[transition-state theory on r2SCAN+rVV10] bare Ru(0001), reaction Ru(dmbd)(CO)3 → C9H9O3Ru* + H* (by C-H scission; Ru(dmbd)(CO)3 = tricarbonyl(2,3-dimethylbutadiene)ruthenium) at a full inhibitor layer of pyridine (bound by pyridine → pyridine*; 2.5 per nm²), 1.57 nm² cell, gas at 10 Pa (remark: not checked against measurements; assumes that the H is carried off; with estimated vibrations): log10 of the net rate per site in s⁻¹ at 150 °C, ignoring competing reactions = -16.3, log10 of the net rate per site in s⁻¹ at 250 °C, ignoring competing reactions = -13.8, log10 of the net rate per site in s⁻¹ at 350 °C, ignoring competing reactions = -12.0
[transition-state theory on r2SCAN+rVV10] a-SiO2 with a surface OH coverage of 4.1 per nm², reaction OH* + nPrCOOH → C4H7O2* + H2O (nPrCOOH = butanoic acid), A = 1.45 nm², P = 10 Pa (remark: this method missed its lab check on sticking probabilities; one patch of a glass that a learned potential made; the slab has a lower form): log10 of the net rate per site in s⁻¹ at 150 °C, ignoring competing reactions = 0.3, log10 of the net rate per site in s⁻¹ at 250 °C, ignoring competing reactions = 0.4, log10 of the net rate per site in s⁻¹ at 350 °C, ignoring competing reactions = 0.0, log10 of the net rate per site in s⁻¹ at 450 °C, ignoring competing reactions = -0.2